amorphous InGaZnO4 cooled from the melt at 3 K/ps, O atom (bonded to 1 In and 3 Zn; 2.98 Å from the defect) at an O vacancy (charge 0; the missing O was bonded to 1 In, 1 Ga and 1 Zn; nearest metals In at 1.7 Å, Zn at 2.0 Å, Ga at 2.1 Å, Zn at 2.8 Å and Ga at 3.1 Å)
functional: HSE06 on r2SCAN geometries
remark: such values missed their lab check; a learned potential made the glass; it may ionize in a larger cell
quadrupole coupling C_Q of ¹⁷O: -3.74 MHz

amorphous indium gallium zinc oxide with an atomic ratio of In:Ga:Zn = 5:1:6, O atom (bonded to 2 In and 2 Zn at 1.97 to 2.33 Å), non-defective cell, melt-quench realization 2
functional: LAK on r2SCAN geometries
remark: such values missed their lab check; a learned potential made the glass; the sign means little, as η is near 1
quadrupole coupling C_Q of ¹⁷O: 2.03 MHz

amorphous indium gallium zinc oxide with an atomic ratio of In:Ga:Zn = 2:1:3, O atom (bonded to 2 In and 1 Zn; to 3 In and 1 Zn without the defect; 2.85 Å from the defect) at an O vacancy holding one H (charge +1; as H on metal; the missing O was bonded to 2 In and 2 Zn; nearest metals In at 1.9 Å, Zn at 1.9 Å, In at 2.4 Å, Zn at 2.4 Å and Zn at 3.7 Å)
functional: LAK on r2SCAN geometries
remark: such values missed their lab check; a learned potential made the glass
quadrupole coupling C_Q of ¹⁷O: -4.33 MHz

amorphous In-Ga-Zn oxide (In:Ga:Zn = 5:1:3), O atom (bonded to 1 Ga and 3 Zn at 1.88 to 2.04 Å), defect-free, quenched sample 2
functional: r2SCAN with semicore states
remark: such values missed their lab check; a learned potential made the glass
quadrupole coupling C_Q of ¹⁷O: -1.61 MHz

amorphous In-Ga-Zn oxide (In:Ga:Zn = 1:2:1), O atom (bonded to 1 In and 2 Ga; 3.31 Å from the defect) at an O vacancy holding one H (charge +1; as H on metal; the missing O was bonded to 1 In, 1 Ga and 1 Zn; nearest metals Ga at 1.7 Å, Zn at 1.9 Å, In at 2.9 Å, Zn at 3.5 Å and Ga at 3.5 Å)
functional: r2SCAN
remark: such values missed their lab check; a learned potential made the glass; includes a lasting rearrangement of the glass
quadrupole coupling C_Q of ¹⁷O: 5.42 MHz
field-gradient asymmetry η: 0.56

amorphous In-Ga-Zn oxide (In:Ga:Zn = 2:1:1), O atom (bonded to 3 In and 1 Zn; 3.94 Å from the defect) at an O vacancy (charge 0; the missing O was bonded to 2 In, 1 Ga and 1 Zn; nearest metals Ga at 1.7 Å, In at 2.0 Å, In at 2.2 Å, Zn at 2.2 Å and Zn at 3.1 Å)
functional: HSE06 on r2SCAN geometries
remark: such values missed their lab check; a learned potential made the glass; it may ionize in a larger cell
quadrupole coupling C_Q of ¹⁷O: -1.67 MHz

amorphous indium gallium zinc oxide with an atomic ratio of In:Ga:Zn = 2:1:2, O atom (bonded to 2 In, 1 Ga and 1 Zn at 1.90 to 2.26 Å), non-defective cell, melt-quench realization 4
functional: LAK on r2SCAN geometries
remark: such values missed their lab check; a learned potential made the glass
quadrupole coupling C_Q of ¹⁷O: 0.79 MHz

amorphous indium gallium zinc oxide with an atomic ratio of In:Ga:Zn = 4:1:1, O atom (bonded to 3 In and 1 Ga; to 4 In without the defect; 3.78 Å from the defect) at an O vacancy (charge +2; the missing O was bonded to 3 In and 1 Ga; nearest metals In at 2.2 Å, In at 2.3 Å, In at 2.4 Å, Ga at 2.4 Å and In at 3.1 Å)
functional: LAK on r2SCAN geometries
remark: such values missed their lab check; a learned potential made the glass
quadrupole coupling C_Q of ¹⁷O: -2.02 MHz